Computed values

| Compound | Space group | Functional | Remark | Result |
|---|---|---|---|---|
| PtCuZn4 | C2/m | PET-OMat-S (machine-learned potential) | - | shear modulus (VRH average) 26.87 GPa; Young's modulus (Voigt–Reuss–Hill average) 74.81 GPa; ν_VRH 0.392; speed of sound (longitudinal, polycrystalline) 3.858 km s⁻¹; transverse acoustic velocity v_T in polycrystalline form 1.625 km s⁻¹; Debye temperature (elastic) 226.2 K |
| Ga7As6Bi | I-4m2 | DFT (PBEsol) | - | shear modulus (VRH average) 35.74 GPa; Young's modulus (Voigt–Reuss–Hill average) 90.26 GPa; elastic tensor component C11 115.6 GPa; elastic tensor component C12 30.20 GPa; elastic tensor component C13 45.71 GPa; elastic tensor component C33 96.75 GPa |
| MgNi2Ga | P63/mmc | PET-OMat-S (machine-learned potential) | - | shear modulus (VRH average) 47.72 GPa; Young's modulus (Voigt–Reuss–Hill average) 122.8 GPa; elastic tensor component C11 194.8 GPa; elastic tensor component C12 92.33 GPa; elastic tensor component C13 50.20 GPa; elastic tensor component C33 123.9 GPa |
| potassium metaarsenate | R-3 | PET-OMat-S (machine-learned potential) | - | shear modulus (VRH average) 43.08 GPa; Young's modulus (Voigt–Reuss–Hill average) 107.6 GPa; elastic tensor component C11 194.8 GPa; elastic tensor component C12 71.70 GPa; elastic tensor component C13 19.83 GPa; elastic tensor component C33 92.98 GPa |
| PbCd2Te3 | Imm2 | MACE-MPA-0 (machine-learned potential) | doubtful: the cell is unstable against strain in DFT | shear modulus (VRH average) 4.17 GPa; Young's modulus (Voigt–Reuss–Hill average) 11.96 GPa; ν_VRH 0.433; speed of sound (longitudinal, polycrystalline) 2.535 km s⁻¹; transverse acoustic velocity v_T in polycrystalline form 0.871 km s⁻¹; Debye temperature (elastic) 85.52 K |
| YLuInO2 | I4mm | MACE-MPA-0 (machine-learned potential) | - | shear modulus (VRH average) 20.22 GPa; Young's modulus (Voigt–Reuss–Hill average) 53.83 GPa; elastic tensor component C11 119.9 GPa; elastic tensor component C12 42.46 GPa; elastic tensor component C13 29.78 GPa; elastic tensor component C33 62.61 GPa |
| Lu2Ir3Ga | R-3m | PET-OMat-S (machine-learned potential) | - | shear modulus (VRH average) 71.79 GPa; Young's modulus (Voigt–Reuss–Hill average) 189.0 GPa; elastic tensor component C11 298.0 GPa; elastic tensor component C12 104.8 GPa; elastic tensor component C13 106.7 GPa; elastic tensor component C33 312.7 GPa |
| ordered Mg0.25Cd0.25Zn0.5O | Pmm2 | DFT (PBEsol) | - | shear modulus (VRH average) 33.32 GPa; Young's modulus (Voigt–Reuss–Hill average) 91.86 GPa; ν_VRH 0.379; speed of sound (longitudinal, polycrystalline) 5.618 km s⁻¹; transverse acoustic velocity v_T in polycrystalline form 2.483 km s⁻¹ |